Calculated properties

Within RPBE//rev-vdW-DF2, the reaction CH₂CHCH* + O* → CH₂CHC* + OH* on the Pt(111) surface (remark: not checked against measurements) is found to have a reaction energy with each species adsorbed separately of -0.14 eV.
Within optB88-vdW//rev-vdW-DF2, the reaction of 5 TiF₄ with 16 Si₂Cl₆, both gaseous, to give solid Ti₅Si₃ plus 19 SiCl₄ and 10 SiCl₂F₂ in the gas phase (remark: this method missed its lab check, putting depositions too far uphill) is found to have a ΔE_elec of reaction of -2.53 eV, a ΔG at 200 °C with each gas at 1 bar of -6.80 eV, a ΔG at 300 °C with each gas at 1 bar of -7.59 eV and a ΔG at 400 °C with each gas at 1 bar of -8.35 eV.
Within LAK on r2SCAN geometries, an O atom (neighbours Ga at 1.75 Å (which has 3 O), Zn at 1.98 Å (4 O), In at 2.25 Å (6 O); 3.41 Å from the defect) at an O vacancy (charge +2; the missing O was bonded to 2 In and 1 Ga; nearest metals Ga at 2.4 Å, In at 2.4 Å, In at 2.4 Å, Zn at 3.0 Å and In at 3.6 Å) in amorphous In-Ga-Zn oxide (In:Ga:Zn = 1:2:1) (remark: such values missed their lab check; a learned potential made the glass) is found to have an electric quadrupole coupling constant C_Q of the O-17 nucleus of -4.98 MHz and a quadrupolar asymmetry parameter ηQ of 0.78.
Within rev-vdW-DF2, SiH₂Br₂* → SiH₂Br* + Br* on the Si/Ti-terminated C54-TiSi₂(131) surface (lattice parameters a < b < c) (remark: not checked against measurements; an adsorbate has partly split) is found to have a reaction energy with each species adsorbed separately of -1.08 eV.
Within HSE06 ΔSCF on r2SCAN geometries, the Zn_Al defect in zinc-blende AlAs (charge -1, atom: Al with 4 As at 2.43 to 2.47 Å, 4.0 Å from the defect) (remark: such values missed their lab check, which had only other elements; one k-point can split like atoms by about 0.3 eV) is found to have an Al 2p core-electron binding energy shift (ΔCEBE) relative to the pristine lattice of -0.37 eV.
Within optB88-vdW//rev-vdW-DF2, SiH₄* scission to SiH₃* + H* on Si-terminated PtSi (011) (axis convention b < a < c) precovered by 17.7 Pt nm⁻² (periodic surface cell of 1.58 square nanometres) (remark: the same calculation in rev-vdW-DF2 missed its lab check on clean surfaces' barriers; the saddle has no imaginary mode on a rigid slab) is found to have a saddle-point energy with respect to the gaseous reactant of -0.20 eV.
Within harmonic transition-state theory on r2SCAN+rVV10//rev-vdW-DF2, the reaction Ru(C6H6)(tmm)* → Ru(cyclo[CCHCHCHCHCH])(tmm)* + H* on Ru(0001) (tmm: trimethylenemethane) (remark: the same calculation in rev-vdW-DF2 missed its lab check on barriers; an adsorbate's ring lies on the surface, and has nearly left its metal) is found to have a log10(k_rev/s⁻¹) at 300 °C, per site at unit coverages of -24.2.
A Ga atom (bonded to 1 H at 1.84 Å and 4 N at 1.97 to 2.04 Å; bonded to the added H; 4.2 Å into the Al0.25Ga0.75N from the interface at the Ga face (0001) of GaN) at interstitial H (charge -1; 4.8 Å into the Al0.25Ga0.75N from the interface at the Ga face (0001) of GaN) in a stack of pseudomorphic Al0.25Ga0.75N on GaN(0001) was studied in r2SCAN ΔSCF on HSE06 geometries (remark: atoms' shifts narrowly missed their lab check; one small model of the interface; the alloy is an ordered stand-in), where its Ga 2p BE shift vs. the same atom without the defect equals -0.70 eV.
Within HSE06 on r2SCAN geometries, a Zn atom (with a share of the trapped electrons; neighbours O at 1.98, 1.99 and 2.14 Å; nearest metal Ga at 2.44 Å; 3.31 Å from the defect) at interstitial H (charge -1; as a hydroxyl; nearest metals Ga at 2.4 Å, Zn at 2.7 Å, Ga at 2.7 Å, Ga at 3.0 Å and Zn at 3.1 Å) in amorphous Ga-Zn oxide (Ga:Zn = 2:1) (remark: such values missed their lab check; a learned potential made the glass; metals trap two of the electrons) is found to have a C_Q(⁶⁷Zn) of 20.4 MHz and a quadrupolar asymmetry parameter ηQ of 0.34.
a carbon adatom on silver (100) was studied in r2SCAN+rVV10 (remark: this method missed its lab check on barriers; the saddle lies beneath the surface), where its minimum activation energy for surface diffusion by hopping equals 0.924 eV.
gaseous Fe(chd)(CO)3⁺ (doublet, cation of: tricarbonyl(1,3-cyclohexadiene)iron) was studied in ωB97X-D3(BJ), where its ZPVE equals 4.142 eV.
An ordered alloy with Si on 1 of 8 N sites in AlN in P6₃mc, #186 (WZ structure, P3m1 Al₈N₇Si cell, charge state q = 0) was studied in DFT-r2SCAN, where its mean lattice parameter ⟨a⟩ (host-cell basis) equals 3.205 angstrom, its average lattice parameter c referred to the host unit cell equals 5.199 angstrom and its μ(Si) equals 0.19 μB.
Within PBEsol on HSE06 geometries, Mg on Ga's site next to Zn on Ga's site in wurtzite GaN in P63mc (charge 0, spin 1, about Cs symmetry, nucleus: N with 3 Ga at 1.92 to 1.94 Å and 1 Zn at 2.01 Å, 3.22 Å from the atom with the most spin, mean of 2 alike) (remark: probably depends on the cell's size; not a gapped ground state in this method) is found to have an isotropic hyperfine parameter A_iso of ¹⁴N of 2.17 MHz, an axial part b of the ¹⁴N hyperfine interaction (A∥ = a_iso + 2b) of 2.21 MHz and a Voronoi spin population of the atom of 0.120 electrons.
An O atom (bonded to C and Si, and to Ti of the surface; one of 2 alike) of intact adsorbed Si(nPr)(OMe)3 on anatase TiO₂(001) hydroxylated to 4.7 terminal OH groups/nm² (adsorbate coverage of 0.78 per nm²) was studied in r2SCAN on r2SCAN+rVV10 geometries (remark: the real surface's full reconstruction is left out), where its ground-state partial charge on O from Bader analysis equals -1.32 e, its atoms-in-molecules (AIM) charge on O with the core vacancy present and its charge counted equals -0.79 e and its Bader electron gain ΔN of the adsorbate in response to core ionization (overestimates the transferred charge) equals 0.22.
The reaction N-H* + Si(NCO)4 → N-Si(NCO)3* + HNCO (first ligand exchange) on β-phase Si₃N₄(0001) at coverages of 6.0 NH₂ nm⁻² and 6.0 NH nm⁻² (computational cell spanning 1.50 nm^2) was studied in transition-state theory on HSE06-D3(BJ)//r2SCAN+rVV10 with a ωB97M-V cluster correction (remark: r2SCAN+rVV10 missed its lab check on barriers; this method's largest rise lies between other states), where its log10 of the pseudo-first-order rate constant (s⁻¹) for reaction of a free site with the gas at 1 Torr and 100 °C equals 3.9, its log10 of the pseudo-first-order rate constant (s⁻¹) for reaction of a free site with the gas at 1 Torr and 200 °C equals 2.4, its log10 of the pseudo-first-order rate constant (s⁻¹) for reaction of a free site with the gas at 1 Torr and 300 °C equals 1.4 and its log10 of the pseudo-first-order rate constant (s⁻¹) for reaction of a free site with the gas at 1 Torr and 400 °C equals 0.8.
an added Na atom in a-Ir₄₅Ta₅₅ (atom relaxed after insertion at the largest voids, unweighted mean over sites) was studied in DFT-r2SCAN (remark: a learned potential made the glass), where its Bader charge of Na at rest equals 0.72 e, its Bader atomic volume of Na in the relaxed resting position equals 6.6 Å3, its magnetic moment of Na at rest equals 0 μB and its dNN of Na at its relaxed site equals 2.59 angstrom.
An O atom (neighbours Ga at 1.86 Å (which has 5 O), Ga at 1.89 Å (5 O), Ga at 1.91 Å (4 O)) in indium gallium oxide (amorphous, 1 In per 5 Ga) (quenched sample no. 6, free of defects) was studied in r2SCAN ΔSCF (remark: not checked against measurements; a learned potential made the glass), where its core-electron binding energy shift ΔCEBE of O 1s from the O mean in the defect-free film equals 0.46 eV.
An In atom (bonded to 6 O; 2.89 Å from the defect) at interstitial H (charge -1; as H on metal; nearest metals In at 1.8 Å, In at 2.0 Å, In at 2.9 Å, In at 3.1 Å and In at 3.1 Å) in In₂O₃ in the amorphous state was studied in LAK on r2SCAN geometries (remark: such values missed their lab check, which had only other elements; a learned potential made the glass; usually not the lowest form at this charge; includes a lasting rearrangement of the glass; the sign means little, as η is near 1), where its indium-115 quadrupolar coupling C_Q equals 126 MHz.
The reaction F* + SiF3* → SiF4 (ligand's removal by a reducing agent's fragment; following SiF4 → SiF3* + F*; the grafted Si is bonded to one Al of the surface) on pristine Al(111) surface (1.10 nm² simulation cell) was studied in r2SCAN+rVV10 (remark: not checked against measurements; other bonds change too; the reference surface isn't in its lowest form), where its activation energy of the reverse reaction starting from the adsorbed products equals 0.37 eV.
Within DFT-HSE06, the Siᵢ defect in rhombohedral TiBaO₃ in R3m, #160 (remark: a lower state may be missing; the host's gap is unsure; this method missed its lab check) is found to have a (2+/4+) transition level above the valence band of 3.01 eV and a (2+/4+) transition level below the conduction band of 1.15 eV.
Within LAK on r2SCAN geometries, the Ia-3 phase of In₂O₃ with titanium incorporated at 1.56% of its indium sites (4.8×10²⁰ dopants per cm³) (dopants: neutral and periodic, site neighbors: 6 O, lattice: undoped r2SCAN, site symmetry: 2, SOC: off) (remark: not checked against measurements; another form is close in energy, and other methods may prefer it) is found to have a number of free electrons per dopant atom of 1.
An ordered monolayer of the sulfonic acid C4H10O3S (R-SO3H → RSO3* + ½ H2, R = butyl) on clean gold (111) surface (3.92 molecules/nm², 2 per cell) was studied in BEEF-vdW on rev-vdW-DF2 geometries (remark: this kind of calculation missed its lab check; such changes were mostly too negative; without the herringbone reconstruction), where its work function difference (coated minus uncoated) equals -0.06 eV.
Within r2SCAN on HSE06 geometries, Si_La-N_O in A-type La₂O₃ (charge +3, spin 1/2, on the O site with 4 La at a mean 2.39 Å, about C1 symmetry, nucleus: O with 5 La at 2.41 to 2.99 Å, 3.13 Å from the atom with the most spin) is found to have a CQ(¹⁷O) of 0.93 MHz and a Voronoi spin population of the atom of 0.031 electrons.
substitutionally In-doped Zn₂SnO₄ (P₄₁₂₂) (12.5% of Zn sites, 3.1×10²¹ cm⁻³) (dopants: neutral and periodic, site neighbors: 4 O, lattice: undoped r2SCAN, site symmetry: 2, SOC: off) was studied in HSE06 on r2SCAN geometries (remark: not checked against measurements; another form is close in energy, and other methods may prefer it), where its Fermi-surface band velocity as a fraction of the undoped band's, corrected for folding by the dopant superlattice equals 1.06, its spectral weight of the unfolded band at the Fermi surface equals 91 %, its In character of the band at the Fermi surface equals 15 % and its contribution of the replaced host atom to the band at the Fermi surface before doping equals 3.3 %.
The Znᵢ defect in hexagonal AlV₂C in P6₃/mmc, #194 was studied in DFT-r2SCAN, where its μ(Zn) equals 0 μB, its relaxation volume equals 13.4 Å3, its shortest zinc-aluminum distance equals 2.19 angstrom and its shortest zinc-vanadium distance equals 2.69 angstrom.
Within r2SCAN on HSE06 geometries, Ta on Hf's site next to Y on Hf's site in HfO2 in Pca21 (charge -1, spin 1/2, about C1 symmetry, nucleus: Hf with 7 O at 2.04 to 2.24 Å, 3.47 Å from the atom with the most spin) (remark: the electron may be partly the host's own) is found to have a Voronoi spin population of the atom of 0.007 electrons.
Ir(hfac)(CO)2 adsorbed on Ir(100) (hfac: hexafluoroacetylacetonate) was studied in detailed balance with unit sticking on r2SCAN+rVV10//rev-vdW-DF2 (remark: the same calculation in rev-vdW-DF2 missed its lab check on binding energies), where its desorption rate constant at 200 °C, log10(k/s⁻¹) equals -26.4, its desorption rate constant at 300 °C, log10(k/s⁻¹) equals -18.6 and its desorption rate constant at 400 °C, log10(k/s⁻¹) equals -13.1.
Within binary-encounter-Bethe (BEB) theory on G0W0 levels//ωB97X-D3(BJ), gaseous HfF (name: hafnium monofluoride) (remark: not checked against measurements) is found to have a maximum of the total ionization cross section σ_ion(E) for electron collisions of 7.32 Å² and an electron energy at the ionization cross section maximum of 58 eV.
Within harmonic transition-state theory on optB88-vdW//rev-vdW-DF2, the reaction SiBr* → Br* + Si* on Si-terminated ZrSi2(021) (axes c < a < b) (remark: the same calculation in rev-vdW-DF2 missed its lab check on barriers) is found to have a log10 of the forward rate constant in s⁻¹ at 200 °C of 7.8, a log10 of the forward rate constant in s⁻¹ at 300 °C of 8.7, a log10 of the forward rate constant in s⁻¹ at 400 °C of 9.2 and a log10(k_rev/s⁻¹) at 300 °C, per site at unit coverages of 4.3.
one N atom replacing one O atom in amorphous In-Ga-Zn oxide (In:Ga:Zn atomic ratio 5:1:6) (oxygen site, original nearest neighbors: Ga 1.82 Å, Zn 1.85 Å, In 2.06 Å) was studied in HISS (remark: a learned potential made the glass; not checked against measurements, and a related check on crystals missed; a single hole may be bound too weakly; one site in one model), where its (0/+) donor level below the conduction band equals 1.09 eV and its (0/+) donor level above the valence band equals 1.77 eV.
cubic Al₂Pt in Fm3̄m, #225 (C1 (fluorite) structure, equal triaxial tension) was studied in RPBE, where its negative pressure −P at an average linear strain of 0.8% equals 2.80 GPa, its negative pressure −P at an average linear strain of 2% equals 6.42 GPa, its negative pressure −P at an average linear strain of 4% equals 11.1 GPa, its negative pressure −P at an average linear strain of 6% equals 14.4 GPa, its negative pressure −P at an average linear strain of 8% equals 16.6 GPa and its negative pressure −P at an average linear strain of 10% equals 18.0 GPa.
An ordered monolayer of the amine C10H6F17N (R-NH2 → RNH2*, R = 1H,1H,2H,2H-perfluorodecyl) on clean TiN(100) surface was studied in optB88-vdW on rev-vdW-DF2 geometries (remark: this kind of calculation missed its lab check), where its surface density that minimises the energy per adsorbed molecule (2.8, 3.2 and 3.74 compared) equals 3.20 molecules/nm².